Computed values

At the PET-OMat-S (machine-learned potential) level, neutral antisite Ge on the Si sublattice (site 1 of 2) in GeSi2N4 [Cc] (28-atom cell, μi = μi(pure element)) shows a formation energy of 2.27 eV.
According to optB88-vdW, the neutral Mo vacancy (site 2 of 3) in WMo3Te8 [Pmm2] (24-atom cell, μi = μi(pure element)) (remark: doubtful: it includes the strain energy of another functional's geometry) has a formation energy of 2.69 eV.
According to SevenNet-l3i5 (machine-learned potential), the neutral O vacancy (next to 3 Al and 1 Zn) in MgZnAl4O8 [F-43m] (28-atom cell, μi = μi(pure element)) has a formation energy of 6.24 eV.
According to GGA-PBEsol, the neutral Sn vacancy (site 2 of 2) in Sn2Si4C5Ge [P3m1] (36-atom cell, μi = μi(pure element)) has a formation energy of 3.51 eV.
At the GGA-PBEsol level, the neutral W vacancy (site 3 of 3) in TaW3S8 [Pmm2] (24-atom cell, μi = μi(pure element)) (remark: doubtful: it includes the strain energy of another functional's geometry) shows a formation energy of 6.38 eV.
At the PET-OMAD-S (machine-learned potential) level, the neutral Nb vacancy in TiTa2NbC4 [P2/m] (32-atom cell, μi = μi(pure element)) shows a formation energy of 5.34 eV.
According to GGA-PBEsol, a neutral S vacancy in a sheet of GeS (32-atom cell, Ge-rich) (remark: doubtful: it includes the strain energy of another functional's geometry) has a formation energy of 1.78 eV.
According to GGA-PBEsol, the neutral Te vacancy in CdTe [I-4m2] (Te-rich chemical potentials, 32 atoms per supercell, biaxial ε∥ = +0.75% in (001)) has a formation energy of 2.53 eV.
When Ti (P63/mmc) is measured, the vacancy formation energy is 1.27 eV. At the r2SCAN+rVV10 level, a neutral Ti vacancy in α-Ti [P63/mmc] (36-atom cell, from the pure elements) (remark: doubtful: it includes the strain energy of another functional's geometry) shows a formation energy of 2.45 eV.
Measurements on Li (Im-3m) find a vacancy formation energy of 0.48 eV (high end of differing experimental values). According to GGA-PBE, a neutral Li vacancy in bcc Li (54-atom cell, μi = μi(pure element)) has a formation energy of 0.56 eV.
At the GGA-PBEsol level, the neutral P vacancy (next to 6 Y) in Y3InP4 [Pm-3m] (32-atom cell, μi = μi(pure element)) shows a formation energy of 3.08 eV.
According to GGA-PBE, the neutral Si vacancy (site 1 of 6) in SnSi3Ge4 [P3m1] (48-atom cell, μi = μi(pure element)) has a formation energy of 2.28 eV.
According to GGA-PBEsol, the neutral Ga vacancy in Ag2InGaSe4 [C2] (biaxially strained by +2.4% in the (110) plane, supercell of 32 atoms, pure-element chemical potentials) has a formation energy of 3.44 eV.
At the WC level, a neutral H interstitial defect in β-Ti3Au (supercell size: 32 atoms, chemical potential limit: Au-rich) (remark: doubtful: it includes the strain energy of another functional's geometry) shows a formation energy of -0.91 eV.
According to r2SCAN meta-GGA, the neutral Mg vacancy in MgSiO3 [R32] (40-atom cell, μi = μi(pure element)) (remark: doubtful: it includes the strain energy of another functional's geometry) has a formation energy of 8.47 eV.
At the DFT-LDA level, the neutral S vacancy in Mg4SSe3 [R3m] (32-atom cell, μi = μi(pure element)) shows a formation energy of 4.50 eV.
At the r2SCAN meta-GGA level, the neutral Ta vacancy in TaWS2Se2 [P3m1] (24-atom cell, μi = μi(pure element)) (remark: doubtful: it includes the strain energy of another functional's geometry) shows a formation energy of 4.36 eV.
At the PET-OMat-S (machine-learned potential) level, the neutral O vacancy in stishovite (SiO2) (supercell size: 24 atoms, chemical potential limit: Si-rich) shows a formation energy of 2.45 eV.
At the rev-vdW-DF2 level, the neutral Te vacancy (next to 3 Nb) in NbWTe4 [P-6m2] (24-atom cell, μi = μi(pure element)) shows a formation energy of 2.08 eV.
At the DFT-LDA level, a neutral Al interstitial in InAlPAs [R3m] (28-atom cell, μi = μi(pure element)) (remark: doubtful: it includes the strain energy of another functional's geometry) shows a formation energy of 2.47 eV.
According to PBE+D3(BJ), neutral antisite Cu on the Al sublattice in Cu2AlGaS4 [I-4] (32-atom cell, μi = μi(pure element)) (remark: doubtful: it includes the strain energy of another functional's geometry) has a formation energy of 2.43 eV.
At the GGA-PBE level, the neutral Mo vacancy in MoWO6 [P4mm] (32-atom cell, μi = μi(pure element)) (remark: doubtful: it includes the strain energy of another functional's geometry) shows a formation energy of 14.72 eV.
At the GGA-PBE level, the neutral Mo vacancy in HfMoC [P3m1] (27-atom cell, μi = μi(pure element)) shows a formation energy of 3.82 eV.
According to SevenNet-0 (machine-learned potential), a neutral Rb interstitial in Rb2Ca2AsSb [P4mm] (biaxially strained by +1.5% in the (001) plane, supercell of 24 atoms, pure-element chemical potentials) has a formation energy of 0.40 eV.